{"formula": "Pb2AlBiO6", "sg": "Fm-3m", "xc": "DFT-r2SCAN", "heat of formation [eV atom⁻¹]": -1.60}
{"formula": "AgAsF4", "sg": "P4/mmm", "xc": "DFT-r2SCAN", "remark": "doubtful", "directionally averaged hole effective mass (harmonic mean) [m_0]": 6.553}
{"formula": "Pd4AgAu2", "sg": "C2", "case": "C2 ordered phase", "xc": "DFT (LDA)", "density of states N(E) averaged over approximately EF ± 0.4 eV [states/eV per atom]": 1.096}
{"formula": "Ni5LiP", "sg": "P4/mmm", "case": "+3% [110] uniaxial strain", "xc": "DFT-HSE06", "theoretical band gap Eg [eV]": 0.00}
{"formula": "RaO", "sg": "Fm-3m", "xc": "GAM", "G_VRH [GPa]": 29.99, "Young's modulus (Voigt–Reuss–Hill average) [GPa]": 76.60, "second-order elastic constant C11 [GPa]": 92.06, "second-order elastic constant C12 [GPa]": 39.90, "second-order elastic constant C44 [GPa]": 32.92}
{"formula": "Sc2STe2", "sg": "R-3m", "case": "+0.8% biaxial strain in the (0001) plane", "xc": "DFT-HSE06", "theoretical band gap Eg [eV]": 0.61}
{"formula": "Co2Pd2Mn", "sg": "I4mm", "xc": "PET-OMat-S (machine-learned potential)", "atomic volume [Å³/atom]": 13.3}
{"formula": "MgPd4Ag4", "sg": "I4/mmm", "case": "-1.5% biaxial strain in the (110) plane", "xc": "DFT-PBEsol", "atomic volume [Å³/atom]": 15.4}
{"formula": "Ti4CoAu", "sg": "P4/mmm", "xc": "DFT-PBEsol", "heat of formation [eV atom⁻¹]": -0.35}
{"formula": "MoRu", "sg": "R-3m", "case": "in the MoAg lattice", "xc": "DFT-HSE06", "density of states N(E) averaged over approximately EF ± 0.2 eV [states/eV per atom]": 0.789, "mean Fermi velocity ⟨vF⟩ [10⁵ m/s]": 7.181}
{"formula": "K3BrI2", "sg": "Imm2", "xc": "DFT-HSE06", "theoretical band gap Eg [eV]": 4.82}
{"formula": "BeCuGaSe3", "sg": "Cc", "case": "(001) in-plane biaxial strain of +1%", "xc": "DFT-PBEsol", "atomic volume [Å³/atom]": 20.1}